Simulation summary

When TiAl7 (space group P4/mmm) is calculated with isotropic Eliashberg theory in PBEsol, the isotropic Eliashberg Tc is 4.9 K.